At the DFT-r2SCAN level, MnGa₂S₄ (P-42m) (at 600 K) shows a third- to second-order force ratio F_3/F_2 in percent at classical thermal displacements of 26, a Γ_4ph as a percentage of Γ_total for heat-carrying phonons of 17 and a Wigner coherence term as a percentage of total κ_L of 2. According to DFT-r2SCAN, Ag2PdPt3S8 (P2/m) (at 600 K) has a third- to second-order force ratio F_3/F_2 in percent at classical thermal displacements of 21, a Γ_4ph as a percentage of Γ_total for heat-carrying phonons of 17 and a Wigner coherence term as a percentage of total κ_L of 9. According to DFT-r2SCAN, MnScGaS₄ (Pnma) (at 600 K) has a third- to second-order force ratio F_3/F_2 in percent at classical thermal displacements of 27, a Γ_4ph as a percentage of Γ_total for heat-carrying phonons of 15 and a Wigner coherence term as a percentage of total κ_L of 26. According to DFT-r2SCAN, KAl(CO₃)₂ (R-3) (at 600 K) has a third- to second-order force ratio F_3/F_2 in percent at classical thermal displacements of 17, a Γ_4ph as a percentage of Γ_total for heat-carrying phonons of 21 and a Wigner coherence term as a percentage of total κ_L of 16. At the DFT-r2SCAN level, ZrS2 (P21/m) (at 600 K) shows a third- to second-order force ratio F_3/F_2 in percent at classical thermal displacements of 22, a Γ_4ph as a percentage of Γ_total for heat-carrying phonons of 9 and a Wigner coherence term as a percentage of total κ_L of 4. According to DFT-r2SCAN, Sr₆CaSn(BO₃)₆ (R-3) (at 300 K) has a third- to second-order force ratio F_3/F_2 in percent at classical thermal displacements of 14, a Γ_4ph as a percentage of Γ_total for heat-carrying phonons of 11 and a Wigner coherence term as a percentage of total κ_L of 25. At the DFT-r2SCAN level, Sr6HoSc(BO3)6 (R-3) (at 600 K) shows a third- to second-order force ratio F_3/F_2 in percent at classical thermal displacements of 19, a Γ_4ph as a percentage of Γ_total for heat-carrying phonons of 23 and a Wigner coherence term as a percentage of total κ_L of 50. At the r2SCAN+rVV10 level, GeSbTe3 (R-3) (at 300 K) shows a third- to second-order force ratio F_3/F_2 in percent at classical thermal displacements of 19, a Γ_4ph as a percentage of Γ_total for heat-carrying phonons of 8 and a Wigner coherence term as a percentage of total κ_L of 6. At the r2SCAN+rVV10 level, CsAuS (Cmcm) (at 300 K) shows a third- to second-order force ratio F_3/F_2 in percent at classical thermal displacements of 24, a Γ_4ph as a percentage of Γ_total for heat-carrying phonons of 19 and a Wigner coherence term as a percentage of total κ_L of 7. At the DFT-r2SCAN level, ScVCo₂Sb₂ (Pmn2₁) (at 300 K) shows a third- to second-order force ratio F_3/F_2 in percent at classical thermal displacements of 13, a Γ_4ph as a percentage of Γ_total for heat-carrying phonons of 3 and a Wigner coherence term as a percentage of total κ_L of 1. According to DFT-r2SCAN, ZnS (P3m1) (at 300 K) has a third- to second-order force ratio F_3/F_2 in percent at classical thermal displacements of 20, a Γ_4ph as a percentage of Γ_total for heat-carrying phonons of 18 and a Wigner coherence term as a percentage of total κ_L of 2. According to DFT-r2SCAN, MgSc₂S₄ (Fd-3m) (at 300 K) has a third- to second-order force ratio F_3/F_2 in percent at classical thermal displacements of 18, a Γ_4ph as a percentage of Γ_total for heat-carrying phonons of 6 and a Wigner coherence term as a percentage of total κ_L of 4.